formula; case; functional; remark; log10 of the uptake rate on Mo(110) over that on AlN (250 °C); log10 of the uptake rate on Mo(110) over that on AlN (400 °C); log10 of the uptake rate on Mo(110) over that on AlN (550 °C)
bare Mo(110) versus AlN(0001), with NH2 on three in four of the top Al atoms and NH3 on the rest; "initial uptake of MoCl5 after the inhibitor 3-hexyne (100 Pa; a layer with a one-molecule gap in each cell wherever it stays), precursor at 10 Pa"; transition-state theory on r2SCAN+rVV10 (no better than guessing on published processes); "this method missed its lab check on sticking probabilities; first steps on ideal surfaces, not a film's selectivity; this approach missed its lab check on selectivity; uptake on AlN may be too low; uptake on Mo(110) may be too high"; 3.2; 3.6; 3.8